Simulation summary

berlinite (aluminium orthophosphate) [P3121, no. 152] by GW (G0W0 from r²SCAN) → computed band gap 9.70 eV; vs experiment: AlPO4 (phase not stated): optical gap = 8.1 eV
monoclinic magnesium nickel manganese oxide Mg4NiMn3O8 [C2/m, no. 12] by r²SCAN+U → computed band gap 2.42 eV
Ca2SiO4 [Pna21] by hybrid DFT (HSE06) → computed band gap 6.09 eV
monoclinic SrLa3SbSe4 [Cm, no. 8] by DFT (r2SCAN) → computed band gap 0.90 eV
monoclinic TeS4O14 [P21/c, no. 14] by G0W0 with spin-orbit coupling → computed band gap 6.46 eV
monoclinic ScSn2SbS6 [P21, no. 4] by HSE06+D3 → computed band gap 1.87 eV
orthorhombic HgCd2TeSe2 [Imm2, no. 44] by HSE06 with spin-orbit coupling → computed band gap 0.61 eV
orthorhombic WOs intermetallic [Pmma, no. 51] by DFT (r2SCAN) → computed band gap 0.00 eV; vs experiment: WOs (phase not stated): band gap = 0 eV (a metal, no gap)
orthorhombic SiB2O5 [C2221, no. 20] by hybrid DFT (HSE06) → computed band gap 7.91 eV
orthorhombic titanium vanadium oxide Ti3VO8 [C222, no. 21] by r²SCAN+U → computed band gap 1.26 eV
trigonal GeAs2S [P-3m1, no. 164] by hybrid DFT (HSE06) → computed band gap 0.00 eV
triclinic manganese vanadium sulfide Mn2VS4 [P-1, no. 2] by r²SCAN+rVV10 → computed band gap 0.00 eV
orthorhombic vanadium manganese carbide V2Mn2C3 [Cmcm, no. 63] by DFT (r2SCAN) → computed band gap 0.00 eV
monoclinic Be2GaAl5Si2N10 [P21, no. 4] by G0W0 with spin-orbit coupling → computed band gap 6.67 eV
Na2MgMn2P2F2 [I4/mmm] by HSEsol → computed band gap 1.69 eV
monoclinic sodium zinc beryllium oxide Na2ZnBe2O4 [Cm, no. 8] by DFT (r2SCAN) → computed band gap 1.96 eV
monoclinic Cs2AgCu2Fe2TaSe8 [P2, no. 3] by DFT (r2SCAN) → computed band gap 0.66 eV
tetragonal bismuth cobalt oxide Bi2Co2O5 [I-4, no. 82] by r²SCAN+U+rVV10 → computed band gap 2.10 eV
triclinic bismuth titanium oxide BiTi2O6 [P-1, no. 2] by r²SCAN+rVV10 → computed band gap 0.92 eV
monoclinic strontium tin tungsten oxide Sr2SnWO6 [P21/c, no. 14] by DFT (r2SCAN) → computed band gap 2.78 eV
Ag3(SeO4)F [P-43m] by hybrid DFT (HSE06) → computed band gap 1.99 eV
Si2S5 [P-1] by r²SCAN+rVV10 → computed band gap 2.33 eV
hexagonal Be19SiO2N10 [P63/mmc, no. 194] by SCAN → computed band gap 1.54 eV
OsSe6 [P21] by r²SCAN+rVV10 → computed band gap 0.16 eV